Calculated properties

triclinic Ba3SrN4Cl2 [P1, no. 1] | r2SCAN | mean Ba–neighbor distance (5 nearest neighbors) 2.798 Å
Ba3SrCd2Sb4 [Cm] | HSE06 | mean Ba–neighbor distance (5 nearest neighbors) 3.503 Å | mean Sr–neighbor distance (5 nearest neighbors) 3.393 Å